Calculated properties

Pbcn HfO2 doped with Mo on 6.25% of cation sites, charge-compensated by vacancies on 3.12% of cation sites, stress-free, Hf29Mo2O64 SQS supercell, one configuration; r²SCAN+rVV10; effective coordination of Mo atoms 5.1; mean bond distance of Mo to its bonded neighbours 1.879 angstrom; effective coordination of Hf atoms 5.8; mean bond distance of Hf to its bonded neighbours 2.083 angstrom; effective coordination of O atoms 2.8; mean bond distance of O to its bonded neighbours 2.061 angstrom